DFT results

## AgMgBe2AlTe5 [P1], bands: hse06, direction: fastest, kelvin: 300, field: 100, length: 50
ensemble Monte Carlo (on r²SCAN's valleys corrected by HSE06) results
electron vd,max: 0.86 10⁷ cm/s
applied field needed to bring electrons to 90% of their highest drift velocity: 100 kV/cm
relative decrease in electron velocity between the peak-velocity field and twice that field: 14 %
electron drift velocity vd at E = 100 kV/cm: 0.77 10⁷ cm/s
mean electron energy ⟨E⟩ (F = 100 kV/cm): 0.076 eV
average electron velocity over the first 50 nm at 100 kV/cm: 0.76 10⁷ cm/s